Computed values

compound  space group  system  functional  remark  result  experimental value
In3Ga3AsSb5  Cm  -  PBEsol  doubtful: it includes the strain energy of another functional's geometry  enthalpy of mixing ΔH_mix from the Cm end members Ga₆AsSb₅ and In₆AsSb₅ 9.175 meV/atom  -
rock-salt strontium selenide(110) surface  Fm3̄m  thickness t = 6.6 Å  LDA  -  theoretical minimum direct band gap 0.966 eV  bulk SrSe (NaCl structure, Fm-3m): smallest direct gap = 4.47 eV (2 K, at X)
NaZnSb  P4/nmm  (100) surface, 11.2 Å film  PBE  -  E_surf 0.34 J m-2  -
AlBAs₂  R3m  silicon-on-boron substitution (Si(B)), substitution level 1/7  PBE  -  energy of substitution -0.23 eV  -
YGe2NbO8  I-4  neutral Ge vacancy (site 2 of 2), 24-atom cell  PBEsol  -  average outward breathing displacement of the defect's nearest neighbours 0.245 Å; greatest distance moved by any host atom 0.307 Å  -
In₄CuAg(100) surface  I422  thickness t = 6.8 Å  PBEsol  doubtful  density of states within about 0.2 eV of the Fermi energy 0.410 states/eV per atom  -
ε-iron monosilicide  P2₁3  -  PBE  -  lattice parameter along the a axis 4.448 Å  a = 4.483 Å (B20)
ZrHf₅N₆  P6̄2m  -  PBE  -  elastic modulus C33 534.3 GPa; elastic modulus C44 119.1 GPa; Poisson's ratio (Hill) 0.244; longitudinal wave velocity of the polycrystalline aggregate 6.121 km s⁻¹; vt (polycrystal) 3.560 km s⁻¹; elastic Debye temperature θD 515.9 K  -